DFT results

Calculations on L12 PdCu3 (Pm-3m) with LDA yield a N(E) within ~0.2 eV of E$_{F}$ of 0.374 states/eV per atom and an average band velocity magnitude at E$_{F}$ of 7.023 10⁵ m/s.

Calculations on NiCu$_{2}$ (I4/mmm) with optPBE-vdW yield a N(E) within ~0.2 eV of E$_{F}$ of 0.680 states/eV per atom and an average band velocity magnitude at E$_{F}$ of 4.399 10⁵ m/s.